r²SCAN+rVV10 predicts that the band of the O-H stretch of OH bonded to La and Si (one mode per cell) at the reacting site after the step La-O-H* + HfCl4 → La-O-HfCl3* + HCl (earlier: LaCp3 binds at O-H and loses Cp as CpH, then H2O replaces the grafted group's Cp with OH, releasing CpH (twice)) on α-cristobalite SiO2(101) with 4.9 single silanols per nm² (1.6 nm² cell) (remark: the product may have lower forms) has a mean bond distance of the stretching bonds of 0.964 Å and an axial component of the bond's Cartesian interatomic force constant of 49.1 eV/Å².